We ran PBEsol on ordered Ba0.5Sr0.5TiO3 (Fm-3m) and found that its formation energy is -3.24 eV/atom. We ran LAK on Ge3S2Se (I4/mmm) and found that its formation energy is -0.04 eV/atom. We ran r²SCAN+rVV10 on CSiTiW (R3m) (remark: doubtful: it includes the strain energy of another functional's geometry) and found that its formation energy is -0.35 eV/atom. When paraelectric hexagonal MnO3Y (moments aligned ferromagnetically) is calculated with PBEsol, the formation energy is -2.72 eV/atom. We ran PBEsol on ordered CaZr0.5Ti0.5O3 (Pmm2) (remark: doubtful: it includes the strain energy of another functional's geometry) and found that its formation energy is -3.20 eV/atom. We ran PBE on CdPb2S3 (P-3m1) and found that its formation energy is -0.53 eV/atom. When N2NbTi (R-3m) is calculated with r²SCAN, the formation energy is -1.58 eV/atom. When ordered Sn0.25Si0.75C (P-43m) is calculated with r²SCAN, the formation energy is 0.01 eV/atom. We ran PBEsol on SnGeSi6 (P1) (P1 order with 67% unlike pairs) (remark: doubtful: it includes the strain energy of another functional's geometry) and found that its formation energy is 0.08 eV/atom. We ran PBEsol on AgNiZn (P-62m) and found that its formation energy is 0.10 eV/atom. When ordered SrZr0.5Hf0.5O3 (Pmm2) is calculated with vdW-DF-cx (remark: doubtful: it includes the strain energy of another functional's geometry), the formation energy is -3.57 eV/atom. When As5Ga6P (Cm) is calculated with r²SCAN+D3(BJ) (remark: doubtful: it includes the strain energy of another functional's geometry), the formation energy is -0.45 eV/atom. Experimentally, O3PbTi (P4mm) has a formation enthalpy of -1198.7 kJ/mol (macedonite, 298.15 K). When tetragonal O3PbTi is calculated with SevenNet-l3i5+D3(BJ) (machine-learned potential), the formation energy is -2.37 eV/atom. We ran PBE+D3(BJ) on CaScNH2 (P-6m2) and found that its formation energy is -0.51 eV/atom. When Al2BaO6Zr (I-42m) is calculated with revPBE (remark: doubtful: it includes the strain energy of another functional's geometry), the formation energy is -2.75 eV/atom. We ran LDA on Sc2Mn2N3Cl3 (P-6m2) (remark: doubtful: it includes the strain energy of another functional's geometry) and found that its formation energy is -1.18 eV/atom. We ran PBE+U on Na2Ni3NbO8 (R-3m) and found that its formation energy is -1.64 eV/atom. When Hf2N3Zr2 (R3m) is calculated with PBE, the formation energy is -1.51 eV/atom. We ran PBEsol on NbO6Pb2Zr (Pmm2) and found that its formation energy is -2.31 eV/atom. When CoNiRu2Si8 (P4mm) is calculated with r²SCAN (remark: doubtful: it includes the strain energy of another functional's geometry), the formation energy is -0.33 eV/atom. We ran MACE-MPA-0 (machine-learned potential) on CeNi4Pb (Cmmm) and found that its formation energy is -0.18 eV/atom. We ran AM05 on PtPdGeSi (P21/m) (remark: doubtful: it includes the strain energy of another functional's geometry) and found that its formation energy is -0.60 eV/atom. We ran PBE+U on Ag3FeMn2O6 (P-3m1) and found that its formation energy is -1.34 eV/atom. When GeBiSbSe4 (R3m) is calculated with LDA, the formation energy is -0.27 eV/atom. We ran PBE on InAlPAs (P3m1) (remark: doubtful: it includes the strain energy of another functional's geometry) and found that its formation energy is -0.34 eV/atom. When BiMnS3 (C2/m) is calculated with rev-vdW-DF2, the formation energy is -0.47 eV/atom. When Cr3LiO8 (Pnnm) is calculated with vdW-DF-cx (remark: not the ground state; doubtful: it includes the strain energy of another functional's geometry), the formation energy is -2.14 eV/atom. When HfTe8W (P422) is calculated with PBEsol, the formation energy is -0.26 eV/atom. We ran PBE on ordered IrPdSi1.5Ge0.5 (Pm) and found that its formation energy is -0.57 eV/atom. When Mn3Si (Fm-3m) is measured, the formation enthalpy is -110.5 kJ/mol, or -0.2863 eV/atom (cubic, 298 K). When D03 Mn3Si is calculated with SevenNet-l3i5 (machine-learned potential), the formation energy is -0.36 eV/atom. When Tl2BrI (P4/mmm) is calculated with PBEsol, the formation energy is -0.80 eV/atom. When Y2CdP2Br2 (R3m) is calculated with TPSS (remark: doubtful: it includes the strain energy of another functional's geometry), the formation energy is -1.19 eV/atom.